First-principles data

Formula; Space group; System; Theory; Remark; Result
C; Fd-3m; B on C's site next to O on C's site, charge -2, spin 1/2, about C1 symmetry, nucleus: C with 3 C at 1.45 to 1.47 Å, 2.95 Å from the atom with the most spin; HSE06; -; "isotropic ¹³C hyperfine coupling constant 48.7 MHz; ¹³C anisotropic hyperfine parameter b (A∥ = a + 2b) 13.9 MHz; atomic spin population (Voronoi partitioning) 0.113 electrons; s-projected spin magnetization within the atom's PAW sphere 0.009 electrons; net p-electron spin within the atom's projector augmented-wave sphere 0.073 electrons"
β-carborundum; -; B_C-P_Si complex, 3C polytype, charge +1, spin 1/2, about Cs symmetry, nucleus: C with 4 Si at 1.88 to 1.89 Å, 3.08 Å from the atom with the most spin, mean of 2 alike; DD-PBE0 on HSE06 geometries; probably depends on the cell's size; "isotropic ¹³C hyperfine coupling constant 1.88 MHz; ¹³C anisotropic hyperfine parameter b (A∥ = a + 2b) 2.55 MHz; atomic spin population (Voronoi partitioning) 0.022 electrons"